Calculations on a (011̄2)-oriented surface of AgAu₂ (P3̄m1, #164) (slab: large) with RPBE yield a DFT (RPBE) adsorption energy for O* of 2.17 eV, a RPBE-calculated adsorption energy E_ads for OH of 1.04 eV and a DFT-RPBE adsorption energy of atomic oxygen minus that of OH of 1.13 eV.
With RPBE, we obtain for a (0001)-oriented surface of CdGa₃GeY₂ (P3̄m1, #164) a DFT (RPBE) adsorption energy for O* of 1.27 eV.
With RPBE, we obtain for LiPd2Al3 (P-3m1) (slab: large) (remark: −1.66 eV on another face) a DFT (RPBE) adsorption energy for O* of -2.31 eV.
Calculations on the (100) surface of Mo4SiB4 (P-4m2) with RPBE yield a DFT (RPBE) adsorption energy for O* of -1.48 eV.
With RPBE, we obtain for a (010)-oriented surface of Hg₃PtSrTe (Cmcm, #63) (slab: large) a DFT (RPBE) adsorption energy for O* of 1.18 eV, a RPBE-calculated adsorption energy E_ads for OOH of 3.94 eV and a DFT-RPBE adsorption energy of atomic oxygen minus that of OOH of -2.76 eV.
Calculations on a (001)-oriented surface of Cu₃Hg₈Pd₄ (I4/mmm, #139) (slab: large) with RPBE yield a DFT (RPBE) adsorption energy for O* of 2.18 eV, a RPBE-calculated adsorption energy E_ads for OOH of 3.97 eV and a DFT-RPBE adsorption energy of atomic oxygen minus that of OOH of -1.79 eV.
Calculations on a (111)-oriented surface of fcc Fe (Fm3̄m, #225) with RPBE yield a DFT (RPBE) adsorption energy for O* of -0.99 eV, a DFT (RPBE) adsorption energy for C* of 1.61 eV and a RPBE adsorption energy of C relative to that of O of 2.60 eV.
Calculations on a (301)-oriented surface of Pt₈Ti (I4/mmm, #139) with RPBE yield a DFT (RPBE) adsorption energy for O* of 0.41 eV, a RPBE-calculated adsorption energy E_ads for CO of -1.43 eV and a DFT-RPBE adsorption energy of atomic oxygen minus that of CO of 1.84 eV.
With RPBE, we obtain for AlPt₄Zn₁₁ (C2/m, #12) a DFT (RPBE) adsorption energy for O* of -0.42 eV, a DFT (RPBE) adsorption energy for C* of 3.62 eV and a RPBE adsorption energy of C relative to that of O of 4.04 eV.
With RPBE, we obtain for a (0001)-oriented surface of As₃Cu₂ScZr (R3m, #160) a DFT (RPBE) adsorption energy for O* of 1.70 eV, a RPBE-calculated adsorption energy E_ads for OOH of 4.14 eV and a DFT-RPBE adsorption energy of atomic oxygen minus that of OOH of -2.45 eV.
With RPBE, we obtain for a (0001)-oriented surface of InMgNiO₆Rh (R3, #146) (slab: large) a DFT (RPBE) adsorption energy for O* of 3.11 eV, a RPBE-calculated adsorption energy E_ads for OOH of 3.63 eV and a DFT-RPBE adsorption energy of atomic oxygen minus that of OOH of -0.52 eV.
With RPBE, we obtain for a (111̄)-oriented surface of InK₂Pt₂ (C2/c, #15) (remark: relaxed again to a b axis 7% longer than its try's) a DFT (RPBE) adsorption energy for O* of 0.54 eV, a RPBE-calculated adsorption energy E_ads for CO of -1.58 eV and a DFT-RPBE adsorption energy of atomic oxygen minus that of CO of 2.12 eV.
Calculations on a (100)-oriented surface of Au₄CuIn₂₀LiNaRh₅ (Cm, #8) with RPBE yield a DFT (RPBE) adsorption energy for O* of 0.26 eV, a RPBE-calculated adsorption energy E_ads for CO of -1.35 eV and a DFT-RPBE adsorption energy of atomic oxygen minus that of CO of 1.60 eV.
Calculations on a (101̄1)-oriented surface of Ag₈Ba₂Cd₆Pd₃ (R3̄m, #166) with RPBE (remark: relaxed again to a volume 8% larger than its try's) yield a DFT (RPBE) adsorption energy for O* of 0.26 eV, a RPBE-calculated adsorption energy E_ads for CO of -1.14 eV and a DFT-RPBE adsorption energy of atomic oxygen minus that of CO of 1.41 eV.
With RPBE, we obtain for the (100) surface of WIr8Tl (Cmmm) a DFT (RPBE) adsorption energy for O* of 1.43 eV.
Calculations on a (001)-oriented surface of AuLa₄Ni₃ (Pmm2, #25) with RPBE yield a DFT (RPBE) adsorption energy for O* of -1.91 eV, a DFT (RPBE) adsorption energy for C* of 2.12 eV and a RPBE adsorption energy of C relative to that of O of 4.03 eV.